Calculated properties

Formula, Space group, Case, Method, Remark, Formation energy [eV]
Sr4Mg3Al, P4/mmm, "neutral Sr-on-Mg antisite (8-fold site), 32-atom cell, from the pure elements", DFT (r2SCAN), -, 0.6
Pb3SSe3Sn, R3m, "neutral selenium antisite on the lead site (Se_{Pb}) (site 2 of 3), 32-atom supercell, elemental reference states", DFT (r2SCAN), -, 2.6
HfLaNO2, I212121, "neutral hafnium vacancy (V_{Hf}), 30-atom supercell, elemental reference states", DFT-PBEsol, doubtful: the cell isn't fully relaxed, 12.6
Ge2HfO7Sn, C2, "neutral fluorine interstitial (F_{i}), 33-atom supercell, elemental reference states", r²SCAN+D3(BJ), -, -2.4
Co12Mo2TaTi, P-6m2, "neutral titanium antisite on the molybdenum site (Ti_{Mo}), 48-atom supercell, elemental reference states", PET-OMat-S (machine-learned potential), -, -0.8
Ga2PSb, P1, "neutral hydrogen interstitial (H_{i}), 32-atom supercell, elemental reference states", r²SCAN+SOC, doubtful: it includes the strain energy of another functional's geometry, 1.8
Cd4ZnSeTe4, Cm, "neutral Te vacancy (site 3 of 4), 30-atom cell, from the pure elements", DFT (LDA), doubtful: it includes the strain energy of another functional's geometry, 3.3
FeHf2Mn3, R-3m, "neutral manganese antisite on the hafnium site (Mn_{Hf}), 24-atom supercell, elemental reference states", hybrid DFT (HSE06), doubtful: it includes the strain energy of another functional's geometry, 0.6
AgCl6Na2Pb, R3, "neutral silver antisite on the sodium site (Ag_{Na}) (site 2 of 2), 30-atom supercell, elemental reference states", DFT (r2SCAN), -, 2.9
SnGe7, C2/m, "neutral Ge vacancy (site 1 of 5), 32-atom cell, Ge-rich", DFT (r2SCAN), -, 2.3
Al2As6Ga3In, P1, "neutral arsenic self-interstitial (As_{i}), 24-atom supercell, elemental reference states", hybrid DFT (HSE06), doubtful: it includes the strain energy of another functional's geometry, 3.5
Sb6Y5Zr, C2/m, "neutral yttrium vacancy (V_{Y}) (site 1 of 3), 36-atom supercell, elemental reference states", DFT (LDA), doubtful: it includes the strain energy of another functional's geometry, 4.1
Co2FePt, P4/mmm, "neutral iron vacancy (V_{Fe}), 32-atom supercell, elemental reference states", r²SCAN+rVV10, -, 2.1
C4GeSi4Sn, Cm, "neutral carbon vacancy (V_{C}) (4-fold site), 30-atom supercell, elemental reference states", hybrid DFT (HSE06), doubtful: it includes the strain energy of another functional's geometry, 3.7
NiSb4SnZr10, C2, "neutral tin antisite on the zirconium site (Sn_{Zr}) (6-fold site), 32-atom supercell, elemental reference states", PET-OMat-S (machine-learned potential), -, 1.2
Na6O9S2, I4/mmm, "neutral sulfur vacancy (V_{S}), 34-atom supercell, elemental reference states", hybrid DFT (HSE06), -, 15.1
Mo2S5Te3V2, P3m1, "neutral vanadium antisite on the molybdenum site (next to 6 Te), 36-atom supercell, elemental reference states", hybrid DFT (HSE06), doubtful: it includes the strain energy of another functional's geometry, -0.1
CrPd3, Fmmm, "neutral palladium vacancy (V_{Pd}) (site 1 of 3), 32-site supercell, μ_Pd at the Pd-rich limit", DFT (r2SCAN), -, 1.5
MgS5SeZn5, Pm, "neutral sulfur vacancy (V_{S}) (site 3 of 5), 24-atom supercell, elemental reference states", DFT-PBEsol, -, 3.7
Fe3Al, Fm-3m, "neutral Al-on-Fe antisite (next to 8 Fe), 32-atom cell, Al-rich", DFT-PBEsol, -, -0.5
Al3As2B3P4, Cm, "neutral arsenic vacancy (V_{As}) (4-fold site), 48-atom supercell, elemental reference states", AM05, doubtful: it includes the strain energy of another functional's geometry, 1.1
Ti3W5, C2/m, "neutral W vacancy (next to 2 Ti and 12 W), 24-atom cell, Ti-rich", DFT (r2SCAN), -, 4.5
AsGa7P3Sb3, P1, "neutral gallium vacancy (V_{Ga}) (site 2 of 7), 42-atom supercell, elemental reference states", DFT (LDA), doubtful: it includes the strain energy of another functional's geometry, 2.8
CuGe, P63/mmc, "neutral germanium vacancy (V_{Ge}), 32-site supercell, μ_Ge at the Ge-rich limit", BEEF-vdW, doubtful: it includes the strain energy of another functional's geometry, 0.6
NbP2Ta, Pc, "neutral niobium self-interstitial (Nb_{i}), 32-atom supercell, elemental reference states", r²SCAN+rVV10, doubtful: it includes the strain energy of another functional's geometry, 7.0
N2NbTi, P2/m, "neutral niobium vacancy (V_{Nb}) (site 1 of 2), 24-atom supercell, elemental reference states", vdW-DF-C09, doubtful: it includes the strain energy of another functional's geometry, 2.0
CoFe2NSn, P4/mmm, "neutral cobalt vacancy (V_{Co}), 30-atom supercell, elemental reference states", DFT-PBEsol, -, 0.2
VIrO5, C2/c, "neutral O vacancy (site 2 of 3), 28-atom cell, from the pure elements", r²SCAN+D3(BJ), -, 3.5
MgMo2N4Zn, P-3m1, "neutral molybdenum vacancy (V_{Mo}), 32-atom supercell, elemental reference states", DFT (LDA), doubtful: it includes the strain energy of another functional's geometry, 7.1
BaPt2Sb2, C2/m, "neutral platinum vacancy (V_{Pt}) (next to 1 Pt and 4 Sb), 40-atom supercell, elemental reference states", DFT-PBEsol, -, 0.6
MgHfPtPd, F-43m, "neutral Pt-on-Hf antisite, 32-atom cell, from the pure elements", DFT (r2SCAN), -, 1.3
NbO8Ru2W, Pmmm, "neutral ruthenium vacancy (V_{Ru}) (site 1 of 2), 36-atom supercell, elemental reference states", DFT-PBEsol, -, 0.5